Task: estimate the HSE06 result for Pd substituting for Au (site 1 of 5) in Au5In9Sn (Cm) (1 in 15).
Answer: mean density of states in a window of roughly ±0.4 eV centred on E_F 0.313 states/eV per atom

Task: estimate the r²SCAN result for the (0 1 0) facet of V-Pd compound V4Pd (Fmmm) (4.2 Å film).
Answer: mean density of states in a window of roughly ±0.2 eV centred on E_F 1.091 states/eV per atom

Task: estimate the r²SCAN result for Ti9In3O2 (P-3m1).
Answer: mean density of states in a window of roughly ±0.4 eV centred on E_F 0.979 states/eV per atom

Task: estimate the PBEsol result for Cu2SiSeTe2 (Cmc21).
Answer: average volume per atom 23.6 A^3/atom

Task: estimate the optB88-vdW result for a neutral H interstitial in ScPbIO6 (P312) (27-atom cell).
Answer: net magnetic moment of the simulation cell (spin only) 1 μB and largest local spin magnetic moment μ_spin 0.169 μB

Task: estimate the r2SCAN+rVV10 result for the Mg-Rh-Pd compound Mg5Rh4Pd (P4/mmm) (remark: doubtful: it includes the strain energy of another functional's geometry).
Answer: ΔE_f -0.52 eV per atom

Task: estimate the HSE12s+SOC result for the (1 0 0) facet of LuCuO3 (lutetium copper oxide) (Pnma) (12.2 Å film).
Answer: calculated minimum direct band gap 2.210 eV

Q: What does r²SCAN give for a neutral O vacancy (site 1 of 4) in Pb2HfTiO6 (lead hafnium titanium oxide) (Cm) (30-atom cell)?
A: The calculated largest spacing between adjacent energy levels near the Fermi level is 1.670 eV and the calculated energy gap between occupied and unoccupied states is 0.921 eV.